We ran r2SCAN on HSE06 geometries on Sc on Ga's site next to a vacancy of Ga in wurtzite GaN in P63mc (charge -2, spin 1/2, about C1 symmetry, nucleus: N with 4 Ga at 1.95 to 1.96 Å, 2.97 Å from the atom with the most spin, the lower in isotropic coupling's size of 2 such) and found that its ¹⁴N nuclear quadrupole coupling constant is 0.04 MHz and its Voronoi spin population of the atom is 0.040 electrons. When a Zn atom (bonded to 4 O; to 5 O without the defect; 3.26 Å from the defect) at interstitial H (charge +1; as a hydroxyl; nearest metals Ga at 2.3 Å, Ga at 2.4 Å, Zn at 2.5 Å, Zn at 2.6 Å and Ga at 3.1 Å) in In-Ga-Zn oxide (amorphous, 1:4:1 metal atomic ratio) is calculated with HSE06 on r2SCAN geometries (remark: such values missed their lab check; a learned potential made the glass), the ⁶⁷Zn quadrupole coupling constant (C_Q) is 25.1 MHz. When CH2CHCHC adsorbed on Si/Ti-terminated C54-TiSi2(131) (axes a < b < c) is calculated with rev-vdW-DF2 (remark: this method missed its lab check), the formation energy w.r.t. CH4(g) + H2(g) is 3.30 eV. We ran RPBE//rev-vdW-DF2 on the reaction Si2H6* → 2 SiH3* on Si-terminated tetragonal MoSi2(112) precovered with 16.9 F per nm² (1.24 nm² cell) (remark: the surface itself rearranges; the layer rearranges into a higher form than its reference, and a lower one may exist; the layer has a lower arrangement that the search missed; may include a further rebuilding of the surface; only an estimate, as no saddle converged) and found that its reverse barrier height, Eb,rev, from products at infinite separation on the surface is 2.17 eV. When the band of the symmetric C-H stretch of CH3 bonded to O (one mode per cell) at the reacting site before the step OMe* + H* → MeOH (earlier: MeOH dissociates at a bond to H) on pristine Mo(110) slab (cell area 1.1 nm²) is calculated with r2SCAN+rVV10 (remark: such values missed their lab check in r2SCAN+rVV10), the harmonic vibrational frequency is 2999 cm-1, the Morse-corrected vibrational frequency is 2868 cm-1 and the harmonic wavenumber ν̃ of the deuterated analogue (D instead of H) is 2144 cm-1. When an O atom (bonded to 2 In and 1 Ga; to 3 In and 1 Ga without the defect; 3.41 Å from the defect) at an O vacancy holding one H (charge -1; as H on metal; the missing O was bonded to 4 In; nearest metals In at 2.2 Å, In at 2.3 Å, In at 2.5 Å, In at 2.6 Å and Ga at 3.5 Å) in In-Ga-Zn oxide (amorphous, 3:1:1 metal atomic ratio) is calculated with r²SCAN (remark: not checked against measurements; a learned potential made the glass; it may ionize in a larger cell; metals trap two of the electrons, and in HSE06 such forms are almost never as stable as charge +1; without the cell's charged background, about 0.2 eV higher per unit of positive charge; with the core hole its sign may differ), the initial-state O 1s core-level shift (CLS) from the mean O binding energy in the defect-free film is 0.13 eV and the initial-state oxygen 1s core-electron binding energy minus that of the same atom without the defect is -0.12 eV. We ran HSE06 on a substitutional aluminum impurity at the zirconium site adjacent to a substitutional carbon impurity at the oxygen site in hafnium zirconate in Pc (polar orthorhombic phase, Hf and Zr in alternate (001) planes, charge 0, spin 1/2, on the O site with 1 Hf and 2 Zr at a mean 2.11 Å, about C1 symmetry, nucleus: Zr with 7 O at 2.11 to 2.29 Å, 3.09 Å from the atom with the most spin) (remark: the isotropic part lacks core polarization) and found that its ⁹¹Zr anisotropic hyperfine coupling constant b (A∥ = a + 2b) is -1.22 MHz. When the etch step *Ge + *OH + HBr(g) → *Ge-Br + H2O(g) (HBr turning OH into H2O; once the site has reacted with 1 HBr) on bare rutile GeO2(110) (1.07 nm² cell) is calculated with r2SCAN+rVV10 (remark: sensitive to the slab's thickness), the product Ge-Br bond length (new bond) is 2.35 Å.